Computed values

Q: What does HSE06 hybrid DFT give for the magnesium–copper complex (Mg<sub>Hf</sub>–Cu<sub>i</sub>) in m-HfO<sub>2</sub> (charge 0, spin 1/2, about C1 symmetry, nucleus: Cu with 4 O at 1.90 to 1.95 Å, 1 Mg at 2.46 Å and 1 Hf at 2.65 Å, part of the defect and with the most spin)?
A: The net unpaired spin inside the atomic Voronoi polyhedron is 0.664 electrons, the s-projected spin magnetization within the atom's PAW sphere is 0.001 electrons, the p-orbital spin population in the atom's PAW sphere is -0.005 electrons and the d-orbital spin population in the atom's PAW sphere is 0.682 electrons.

Task: estimate the B3LYP-D4/C-PCM result for the second reaction intermediate (IM2) in the aqueous-phase Si–O scission of the SiO<sub>2</sub> model cluster Si(OH)<sub>2</sub>F-OSi(OH)<sub>3</sub> by H<sub>3</sub>PO<sub>4</sub> (6 further explicit waters, etchant at 1 mol/L, associative path; at this point: adduct).
Answer: length of the Si–O bond to the leaving group 2.009 Å

Task: estimate the HSE06 hybrid DFT result for the fluorine–fluorine complex (FO–FO) in alpha-Al<sub>2</sub>O<sub>3</sub> (charge -1, spin 1/2, about C1 symmetry, nucleus: Al with 5 O at 1.84 to 2.06 Å, 2.61 Å from the atom with the most spin) (remark: this charge is never the stable one; the isotropic part lacks core polarization).
Answer: smallest-magnitude principal value of the ²⁷Al hyperfine tensor 530 MHz, ²⁷Al principal hyperfine constant A<sub>ii</sub> (middle in magnitude) 531 MHz and largest-magnitude principal value of the ²⁷Al hyperfine tensor 596 MHz

Task: estimate the r²SCAN+rVV10//rev-vdW-DF2 result for the reaction IrCl3* → IrCl2* + Cl* on Ir(111) precovered with 4.8 C2H5 per nm² (1.03 nm² cell) (remark: the same calculation in rev-vdW-DF2 missed its lab check on clean surfaces' barriers; the layer rearranges into a higher form than its reference, and a lower one may exist).
Answer: activation barrier relative to the adsorbed reactant 0.42 eV, transition-state energy relative to the gas-phase reactant -3.65 eV and ΔE<sub>a</sub>,app (covered − clean), with gas-phase reference states 1.01 eV

Q: What does r²SCAN+rVV10 + harmonic transition-state theory on rescaled r²SCAN geometries and vibrations give for C migration by the interstitial mechanism in NbN (P-6m2) (at rest C takes a site of N and pushes that atom out, in the slowest direction, along [001]) (remark: not checked against measurements; most of the impurity would be trapped at vacancies, so a measured diffusivity would be lower)?
A: The log10 of the diffusion coefficient in m²/s at 100 °C is -45.5, the log10 of the diffusion coefficient in m²/s at 400 °C is -28.3, the log10 of the diffusion coefficient in m²/s at 800 °C is -20.4, the effective activation energy of diffusivity, −k<sub>B</sub> d(ln D)/d(1/T), at 400 °C is 2.85 eV and the base-10 logarithm of the Arrhenius prefactor for diffusion in m²/s at 400 °C is -7.0.

Q: What does DFT (PBEsol) give for the molybdenum–vacancy pair moving on the nickel sublattice in Ni (Fm-3m, no. 225) (path: the lowest for long-range travel) (remark: a rival form or path lies close; the same calculation in RPBE missed its lab check)?
A: The lowest principal component of the activation elastic dipole tensor, transition state minus the orientation average of the ground state (positive if the crystal expands) is -5.8 eV, the intermediate principal value of the saddle-point elastic dipole tensor relative to the orientation-averaged ground state (positive = expansive) is -0.6 eV and the max. principal value of the migration dipole tensor, transition state minus orientational average of the ground state (> 0 for expansion) is 5.2 eV.

Task: estimate the optB88-vdW on rev-vdW-DF2 geometries result for an ordered monolayer of the alcohol C18H38O (R-OH → RO* + ½ H2, R = octadecyl) on bare Co(0001) substrate (3.81 molecules per nm², 1 per cell) (remark: not checked against measurements; noisy by about 0.05 eV).
Answer: substrate workfunction (WF) before SAM deposition 5.24 eV

Task: estimate the HSE06-D3(BJ)//r²SCAN+rVV10 with a ωB97M-V cluster correction result for the etch step Cl2(g) → Cl (held as an anion, near the surface but with no covalent bond to it) + Cl (on the site's own Si and its neighbour Si), with the surface's Si-Si (the named bond) parted (the first reaction of Cl2 near the Si-Si dimer bond of (*Si)2(*SiCl)SiCl; biaxially strained by -2%) on Cl-Si(100) surface (2×1, 1 Cl on each dimer atom) (1.14 nm² cell) (remark: not checked against measurements).
Answer: E<sub>ads</sub> = E(surface + reactant) − E(surface) − E(reactant) -0.16 eV and energy of reaction (infinitely separated reactants to product) 0.29 eV